HISS predicts that the (11-20) surface of In2AlN3 (P-3m1) (7.9 Å film) has a calculated smallest direct gap of 0.416 eV.